Calculated properties

C_i at the asymmetric 64° GB (8 9̄ 1 12)/(3 2 5̄ 1̄8), hcp Ru, site ranked 55 of 106 from the most stable by a learned potential, 0.8 solute atoms per nm² / r2SCAN / shortest C-Ru distance: 1.91 Å / Bader charge of the C solute: -0.78 e / Voronoi volume of the C solute: 10.4 Å³